Formula	Symmetry	Case	Functional	Seebeck coefficient at room temperature and an electron concentration of 10²⁰ cm⁻³ with a scattering rate proportional to the density of states [uV/K]	p-type Seebeck coefficient S (10²⁰ cm⁻³, 300 K, DOS-proportional scattering) [uV/K]
Zn2AuInO4	R3m	temperature: 300, doping: 20	scattering in proportion to the density of states in r2SCAN with spin-orbit coupling	-22	67